DFT results

With r2SCAN, we obtain for HfBaSi₃O₉ (P-6c2) a wavenumber ν̃ of the most intense IR line of 941 1/cm, an intensity of the strongest infrared line of 3427 km/mol, a total IR intensity of 11730 km/mol and a maximum polar LO phonon wavenumber of 1101 1/cm.
Calculations on InCo₄CuSe₈ (F-43m) with r2SCAN yield a wavenumber ν̃ of the most intense IR line of 247 1/cm, an intensity of the strongest infrared line of 137 km/mol, a total IR intensity of 401 km/mol and a maximum polar LO phonon wavenumber of 294 1/cm.
With r2SCAN, we obtain for DyBa₂SbO₆ (Fm-3m) a wavenumber ν̃ of the most intense IR line of 615 1/cm, an intensity of the strongest infrared line of 3083 km/mol, a total IR intensity of 8226 km/mol and a maximum polar LO phonon wavenumber of 713 1/cm.
Calculations on orthoferrite TmFeO₃ with r2SCAN+U and HSE06 yield a wavenumber ν̃ of the most intense IR line of 326 1/cm, an intensity of the strongest infrared line of 905 km/mol, a total IR intensity of 4837 km/mol and a maximum polar LO phonon wavenumber of 680 1/cm.
Calculations on BeCd₃Te₄ (P-43m) with r2SCAN+rVV10 and r2SCAN yield a wavenumber ν̃ of the most intense IR line of 394 1/cm, an intensity of the strongest infrared line of 1004 km/mol, a total IR intensity of 1652 km/mol and a maximum polar LO phonon wavenumber of 406 1/cm.
With r2SCAN+U and HSE06, we obtain for Fe₂CuCaBa₂F₁₄ (C2/c) a wavenumber ν̃ of the most intense IR line of 506 1/cm, an intensity of the strongest infrared line of 756 km/mol, a total IR intensity of 5398 km/mol and a maximum polar LO phonon wavenumber of 589 1/cm.
Calculations on GeTeSe (P1) with r2SCAN+rVV10 and r2SCAN yield a wavenumber ν̃ of the most intense IR line of 196 1/cm, an intensity of the strongest infrared line of 181 km/mol, a total IR intensity of 475 km/mol and a maximum polar LO phonon wavenumber of 291 1/cm.
Calculations on Ca₆CoC₂N₇ (P2₁2₁2) with r2SCAN and PBEsol+U yield a wavenumber ν̃ of the most intense IR line of 2035 1/cm, an intensity of the strongest infrared line of 2777 km/mol, a total IR intensity of 13052 km/mol and a maximum polar LO phonon wavenumber of 2093 1/cm.
Calculations on TiCu₄Te₄ (I-42m) with r2SCAN yield a wavenumber ν̃ of the most intense IR line of 277 1/cm, an intensity of the strongest infrared line of 190 km/mol, a total IR intensity of 408 km/mol and a maximum polar LO phonon wavenumber of 285 1/cm.
With r2SCAN, we obtain for HfSr₄O₆ (R-3c) a wavenumber ν̃ of the most intense IR line of 258 1/cm, an intensity of the strongest infrared line of 1676 km/mol, a total IR intensity of 8114 km/mol and a maximum polar LO phonon wavenumber of 562 1/cm.
Calculations on MnScF5 (C2/c) with r2SCAN+U and HSE06 yield a wavenumber ν̃ of the most intense IR line of 512 1/cm, an intensity of the strongest infrared line of 792 km/mol, a total IR intensity of 2685 km/mol and a maximum polar LO phonon wavenumber of 688 1/cm.
Calculations on V₅Cs₂O₁₃ (I4mm) with r2SCAN+U and HSE06 yield a wavenumber ν̃ of the most intense IR line of 791 1/cm, an intensity of the strongest infrared line of 12649 km/mol, a total IR intensity of 18790 km/mol and a maximum polar LO phonon wavenumber of 1067 1/cm.
With r2SCAN, we obtain for double perovskite calcium magnesium tungstate a wavenumber ν̃ of the most intense IR line of 607 1/cm, an intensity of the strongest infrared line of 951 km/mol, a total IR intensity of 9891 km/mol and a maximum polar LO phonon wavenumber of 773 1/cm.
With r2SCAN+U and HSE06, we obtain for WO₅P (P2₁2₁2₁) a wavenumber ν̃ of the most intense IR line of 1054 1/cm, an intensity of the strongest infrared line of 2048 km/mol, a total IR intensity of 10810 km/mol and a maximum polar LO phonon wavenumber of 1242 1/cm.
With r2SCAN and PBEsol+U, we obtain for MnZn₄Se₄S (Imm2) a wavenumber ν̃ of the most intense IR line of 204 1/cm, an intensity of the strongest infrared line of 437 km/mol, a total IR intensity of 1944 km/mol and a maximum polar LO phonon wavenumber of 313 1/cm.
With r2SCAN+U and HSE06, we obtain for Na3Co(CO3)(PO4) (P21) a wavenumber ν̃ of the most intense IR line of 1538 1/cm, an intensity of the strongest infrared line of 1171 km/mol, a total IR intensity of 6986 km/mol and a maximum polar LO phonon wavenumber of 1594 1/cm.